r2SCAN+rVV10 with HSE06 band edges predicts that AlP(111)A covered by BaO₂H₂(001) has a valence band discontinuity ΔE_v (positive if higher in BaO₂H₂) of -3.66 eV and a conduction band discontinuity ΔE_c (positive if higher in BaO₂H₂) of 0.554 eV.

r2SCAN+rVV10 with HSE06 band edges gives TlSbTe₂(101̄4) covered by tetragonal PbTiO₃(100) a valence band discontinuity ΔE_v (positive if higher in PbTiO₃) of -1.93 eV and a conduction band discontinuity ΔE_c (positive if higher in PbTiO₃) of 0.818 eV.

r2SCAN+rVV10 with HSE06 band edges predicts that hexagonal BN(0001) covered by SiC(110) [F4̄3m] has a valence band discontinuity ΔE_v (positive if higher in SiC) of 0.316 eV and a conduction band discontinuity ΔE_c (positive if higher in SiC) of -2.98 eV.

r2SCAN+rVV10 with HSE06 band edges predicts that tetragonal PbTiO₃(100) covered by ZnSnP₂(100) has a valence band discontinuity ΔE_v (positive if higher in ZnSnP₂) of -0.0672 eV and a conduction band discontinuity ΔE_c (positive if higher in ZnSnP₂) of -1.21 eV.

r2SCAN+rVV10 with HSE06 band edges gives MgB₄(101) covered by TiO₂(100) [P4₂/mnm] a valence band discontinuity ΔE_v (positive if higher in TiO₂) of -3.24 eV and a conduction band discontinuity ΔE_c (positive if higher in TiO₂) of -0.538 eV.

r2SCAN+rVV10 with HSE06 band edges gives Ca₄P₂O(001) covered by MgF₂(100) a valence band discontinuity ΔE_v (positive if higher in MgF₂) of -6.10 eV and a conduction band discontinuity ΔE_c (positive if higher in MgF₂) of 1.50 eV.

r2SCAN+rVV10 with HSE06 band edges gives SiC(110) [F4̄3m] covered by Cu₂CdGeTe₄(110), lattice match 2 a valence band discontinuity ΔE_v (positive if higher in Cu₂CdGeTe₄) of 1.12 eV and a conduction band discontinuity ΔE_c (positive if higher in Cu₂CdGeTe₄) of -0.580 eV.

r2SCAN+rVV10 with HSE06 band edges predicts that InN(101̄0) covered by RbLuS₂(0001) has a valence band discontinuity ΔE_v (positive if higher in RbLuS₂) of 1.07 eV and a conduction band discontinuity ΔE_c (positive if higher in RbLuS₂) of 3.62 eV.

r2SCAN+rVV10 with HSE06 band edges gives NiF₂(100) covered by SrS(100) a valence band discontinuity ΔE_v (positive if higher in SrS) of 3.31 eV and a conduction band discontinuity ΔE_c (positive if higher in SrS) of 0.733 eV.

r2SCAN+rVV10 with HSE06 band edges gives BaMg₂As₂(0001) covered by Sb₂S₃(100) a valence band discontinuity ΔE_v (positive if higher in Sb₂S₃) of -0.905 eV and a conduction band discontinuity ΔE_c (positive if higher in Sb₂S₃) of -0.694 eV.

r2SCAN+rVV10 with HSE06 band edges predicts that CsH(100) covered by SrGd₂O₄(001) (remark: 4f levels left out) has a valence band discontinuity ΔE_v (positive if higher in SrGd₂O₄) of -0.852 eV and a conduction band discontinuity ΔE_c (positive if higher in SrGd₂O₄) of 1.01 eV.

r2SCAN+rVV10 with HSE06 band edges gives GeSe(100) covered by trigonal La₂O₃(011̄1) a valence band discontinuity ΔE_v (positive if higher in La₂O₃) of -2.50 eV and a conduction band discontinuity ΔE_c (positive if higher in La₂O₃) of 1.45 eV.

r2SCAN+rVV10 with HSE06 band edges predicts that WSe₂(0001) covered by SrMg₂Sb₂(0001) has a valence band discontinuity ΔE_v (positive if higher in SrMg₂Sb₂) of 0.784 eV and a conduction band discontinuity ΔE_c (positive if higher in SrMg₂Sb₂) of 0.664 eV.

r2SCAN+rVV10 with HSE06 band edges predicts that R-3m LiCoO2(0001) on P3221 SiO2(10-11), fit 3 has a valence band discontinuity ΔE_v (positive if higher in LiCoO₂) of 3.54 eV and a conduction band discontinuity ΔE_c (positive if higher in LiCoO₂) of -0.0671 eV.

r2SCAN+rVV10 with HSE06 band edges predicts that TiS₂(0001) covered by Ba₅Nb₄O₁₅(0001) has a valence band discontinuity ΔE_v (positive if higher in Ba₅Nb₄O₁₅) of -0.646 eV and a conduction band discontinuity ΔE_c (positive if higher in Ba₅Nb₄O₁₅) of 2.84 eV.

r2SCAN+rVV10 with HSE06 band edges gives AlGaN₂(010) [wurtzite (10-10)] covered by Ba₂BiSbO₆(101̄1) a valence band discontinuity ΔE_v (positive if higher in Ba₂BiSbO₆) of 0.631 eV and a conduction band discontinuity ΔE_c (positive if higher in Ba₂BiSbO₆) of -1.06 eV.

r2SCAN+rVV10 with HSE06 band edges gives F-43m AlSb(110) on Pnma GeS(100) a valence band discontinuity ΔE_v (positive if higher in AlSb) of 0.734 eV and a conduction band discontinuity ΔE_c (positive if higher in AlSb) of 0.599 eV.

r2SCAN+rVV10 with HSE06 band edges predicts that GaAs(110) covered by ErNiSb(110) (remark: 4f levels left out) has a valence band discontinuity ΔE_v (positive if higher in ErNiSb) of 0.277 eV and a conduction band discontinuity ΔE_c (positive if higher in ErNiSb) of -0.632 eV.

r2SCAN+rVV10 with HSE06 band edges gives P42/mnm SnO2(100) on Fm-3m SnTe(100) a valence band discontinuity ΔE_v (positive if higher in SnO₂) of -3.83 eV and a conduction band discontinuity ΔE_c (positive if higher in SnO₂) of -1.23 eV.

r2SCAN+rVV10 with HSE06 band edges predicts that Fd-3m C(110) on R3m GeTe(11-20) has a valence band discontinuity ΔE_v (positive if higher in C) of -1.33 eV and a conduction band discontinuity ΔE_c (positive if higher in C) of 3.27 eV.

r2SCAN+rVV10 with HSE06 band edges predicts that Te₃SeO₈(001) covered by Ge(110) has a valence band discontinuity ΔE_v (positive if higher in Ge) of 2.94 eV and a conduction band discontinuity ΔE_c (positive if higher in Ge) of -0.307 eV.

r2SCAN+rVV10 with HSE06 band edges gives Li₂O(111) covered by InSb(111)A a valence band discontinuity ΔE_v (positive if higher in InSb) of 2.48 eV.

r2SCAN+rVV10 with HSE06 band edges predicts that SrAs(101̄0) covered by MgRh₂O₄(110) has a valence band discontinuity ΔE_v (positive if higher in MgRh₂O₄) of -1.17 eV and a conduction band discontinuity ΔE_c (positive if higher in MgRh₂O₄) of 1.38 eV.

r2SCAN+rVV10 with HSE06 band edges gives YScO₃(110) covered by Na₃Sb(101̄0) a valence band discontinuity ΔE_v (positive if higher in Na₃Sb) of 2.67 eV and a conduction band discontinuity ΔE_c (positive if higher in Na₃Sb) of -2.74 eV.